| formula | space group | case | functional | remark | result |
|---|---|---|---|---|---|
| MgZn₂O₃ | Pmn2₁, #31 | neutral magnesium monovacancy (V(Mg)), 48-atom host supercell, chemical potentials taken from the elemental phases | PBEsol | - | formation energy 8.2 eV |
| TiRh₆Al₅ | Cmmm, #65 | neutral aluminum monovacancy (V(Al)) (site 3 of 3), 36-atom host supercell, chemical potentials taken from the elemental phases | r²SCAN | - | formation energy 2.0 eV |
| chalcopyrite copper indium telluride | - | rhodium replacing copper (Rh(Cu)), substituted fraction x = 1/8 | r²SCAN | doubtful | substitution energy 1.0 eV |
| Lu4Zr3O12 | P1 | - | PBEsol | - | bulk modulus 184 GPa |
| HfCuZn | P31m, #157 | palladium replacing copper (Pd(Cu)) (next to 6 Hf and 3 Zn), substituted fraction x = 1/9 | r2SCAN+SOC | - | density of states within about 0.4 eV of the Fermi level 0.553 states/eV per atom |
| Ti3V2Al | Cmmm | - | r2SCAN+D3(BJ) | doubtful: the cell and its end members may not have kept one structure | energy of mixing from V5Al and Ti5Al in the Cmmm structure 64.51 meV/atom |
| HgZn₅S₆ | P3m1, #156 | neutral mercury on the zinc site (Hg(Zn)) (site 4 of 5), simulation box of 48 atoms | HISS | - | calculated widest gap near the Fermi level 2.490 eV; calculated gap between filled and empty levels 2.490 eV |
| Ba₂ZrTiO₆ | Fm3̄m, #225 | neutral titanium interstitial (Tiᵢ), simulation box of 30 atoms | r²SCAN | doubtful: the moment doesn't fit the electron count, so bands are partly filled on this k-mesh | net spin moment of the cell 1.588 μB; largest spin moment on one atom 0.403 μB |
| Tl5F3Br2 | C2/m | O substituting for F (4-fold site), 1 in 9 | PBEsol | - | net spin moment of the cell 1 μB; largest spin moment on one atom 0.260 μB |
| TlAsP₂Se₆ | P2₁, #4 | - | TASK | - | hole mass (harmonic mean over directions) 1.756 m_e |
| LaAg₂Zn | R3̄m, #166 | (101̄0) slab, 7.9 Å thick film | r2SCAN+D4 | doubtful: the cells may differ in a second way, such as a distortion that only some of them made, so their differences needn't come from the stated change | work function 3.3 eV |
| Pd₆Ge₂S | P31m, #157 | - | HSE06 | - | density of states within about 0.4 eV of the Fermi level 0.313 states/eV per atom |
| Pt₂NiAgCu₈ | P2/m, #10 | neutral copper monovacancy (V(Cu)) (site 5 of 5), simulation box of 24 atoms | r²SCAN | - | mean outward shift of the defect site's first shell of neighbours -0.022 Å; largest shift of a host atom 0.151 Å |
| Ga₄SeS₃ | C2/m, #12 | indium replacing gallium (In(Ga)) (site 4 of 4), substituted fraction x = 1/24 | r2SCAN+D3(BJ) | - | substitution energy 0.3 eV |
| La₃Cu₄Al₄ | I4̄2m, #121 | cobalt replacing copper (Co(Cu)), substituted fraction x = 1/12 | LDA | doubtful: it includes the strain energy of another functional's geometry | substitution energy 0.4 eV |
| YbPdZn | - | slab model of the (001) surface, around 8 Å in thickness | HSE06 | - | work function 2.6 eV |
| TiCu₃Zn₄ | P4/mmm, #123 | iron replacing copper (Fe(Cu)) (site 3 of 3), substituted fraction x = 1/12 | PET-OMat-S (machine-learned potential) | - | substitution energy 1.0 eV |
| YNi2GeP | I4mm | neutral Ge vacancy, 25-atom cell, from the pure elements | PET-OMat-S (machine-learned potential) | - | formation energy 1.9 eV |
| β-RbCrCl₃ | - | (100) slab, 6.0 Å thick film | PBEsol+SOC | not the ground state | largest spin moment on one atom 3.633 μB; largest orbital moment on one atom, in size 0.040 μB |
| V5RuGa2 | P-4m2 | - | r²SCAN | - | density of states within about 0.4 eV of the Fermi level 0.963 states/eV per atom |
| CaHgO₂ | P6₃/mmc, #194 | (112̄0) slab, 3.6 Å thick film | r²SCAN | - | surface energy 0.6 J/m2 |
| BaCuSi | P2₁3, #198 | (001) slab, 13.1 Å thick film | OFR2 | - | calculated band gap 0.0 eV |
| Y₇Pd₂Se₂ | Imm2, #44 | neutral palladium monovacancy (V(Pd)), 33-atom host supercell, chemical potentials taken from the elemental phases | PBEsol | - | formation energy 2.6 eV |
| BaCaAg2Zn2 | P-3m1 | (11-20) surface, 4.7 Å film | PBEsol | - | calculated band gap 0.0 eV |